DFT results

r²SCAN + transition-state theory with a kT/h prefactor predicts that a near-interface N dangling bond with two N-Si back bonds in a nitrided-SiO2/Si(001) stack (1.9 Å into the amorphous SiO2 from interface 2, total charge 0, reaction: N-H + H′2 → N-H′ + HH′) (remark: one path at one site in one model; the same calculation in HSE06 missed its lab check) has a log₁₀ of the forward reaction rate (s⁻¹) including zero-point energy at 125 °C of -31.8, a log₁₀ of the forward reaction rate (s⁻¹) including zero-point energy at 400 °C of -13.3, a common logarithm of the zero-point-corrected back-reaction rate in s⁻¹ at 125 °C of -31.8 and a common logarithm of the zero-point-corrected back-reaction rate in s⁻¹ at 400 °C of -13.3.